DFT results

DFT (r2SCAN) gives Al2SnN (P63/mmc) (on the lattice of Sc2SnN) an electronic DOS in a window of about ±0.2 eV centered on the Fermi energy of 0.461 states/eV per atom.